{"compound": "bare Ru(0001) against SiOCH (modelled by methylated amorphous SiO2 with 2.8 Si-CH3 and 1.4 OH per nm²)", "system": "initial uptake of (2,4-dimethylpentadienyl)(ethylcyclopentadienyl)ruthenium after the inhibitor (dimethylamino)trimethylsilane (100 Pa; a layer with a one-molecule gap in each cell wherever it stays, which leaves SiOCH with none), 10 Pa precursor partial pressure", "method": "transition-state theory on rev-vdW-DF2//r2SCAN+rVV10 (no better than guessing on published processes)", "remark": "this method missed its lab check on sticking probabilities; first steps on ideal surfaces, not a film's selectivity; one patch of a glass that a learned potential made; the limits are for a further step that takes 1 s or no time; the slab may have a lower form; this approach missed its lab check on selectivity; uptake on Ru(0001) may be too high; uptake on SiOCH may be too low", "lower bound on the base-10 logarithm of the uptake rate on Ru(0001) relative to SiOCH at 150 °C": 11.8, "upper bound of log_10(r_Ru(0001)/r_SiOCH), r = uptake rate, at 150 °C": 13.3}